Simulation summary

cubic C in Fd-3m, #227, As on C's site at the Lomer edge dislocation, Burgers vector 1/2⟨110⟩, line along ⟨110⟩, glide plane (001), core structure: 5/7 ring, one defect per 10.1 Å of line
functional: r²SCAN
remark: this method missed its lab check in Si; the crystal between the cell's cores is strongly sheared
defect–dislocation interaction energy, attraction counted as positive, Fermi energy 0.05 eV above the valence band edge: 4.98 eV
defect–dislocation interaction energy, attraction counted as positive, Fermi energy 3.5 eV above the valence band edge: 6.63 eV

cubic Rh in Fm-3m, #225, S on Rh's site at the 1/2⟨110⟩ 60° dislocation, Burgers vector b = 1/2⟨110⟩, ξ = ⟨110⟩, glide on (111), linear defect density of 1 per 8.0 Å
functional: GGA-PBEsol
remark: the same calculation in r2SCAN missed its lab check in other metals
dislocation binding energy Eb (Eb > 0 means attraction): 0.88 eV